[transition-state theory on HSE06-D3(BJ)//r2SCAN+rVV10] a-SiO2, surface OH number density = 4.1 per nm², etch step (*O)3Si(OH) + HF(g) + HF(g) → (*O)2SiF(OH) + *OH + HF(g) (HF breaking the Si-O back bond, with a second HF as the proton's relay), initial d(Si–O) = 1.60, 1.63, 1.64, 1.64 Å at one Si site, 1.45 nm² supercell (remark: r2SCAN+rVV10 missed its lab check on barriers; one patch of a glass that a learned potential made; one site of one small amorphous model; the surface is metastable, as it has a lower form): log10 k (k in s⁻¹) at 25 °C, starting from the adsorbed state = -10.1, log10 k (k in s⁻¹) at 250 °C, starting from the adsorbed state = -0.6, log10 k (k in s⁻¹) at 600 °C, starting from the adsorbed state = 4.4
[transition-state theory on HSE06-D3(BJ)//r2SCAN+rVV10] β-Si3N4(0001) slab capped with 6.0 NH2/nm² and 6.0 NH/nm², etch step (*N)2(*NH)Si(OCH3) + HF(g) + H2O(g) → (*N)2SiF(OCH3)···*NH2 + H2O(g) (HF adding across the Si-N back bond (to *NH), with H2O as the proton's relay), 1.50 nm² supercell (remark: r2SCAN+rVV10 missed its lab check on barriers; the products lie above the transition state): log₁₀ of the surface reaction rate constant k (s⁻¹) from the adsorbed state at 25 °C = -10.8, log₁₀ of the surface reaction rate constant k (s⁻¹) from the adsorbed state at 250 °C = -0.8, log₁₀ of the surface reaction rate constant k (s⁻¹) from the adsorbed state at 600 °C = 4.6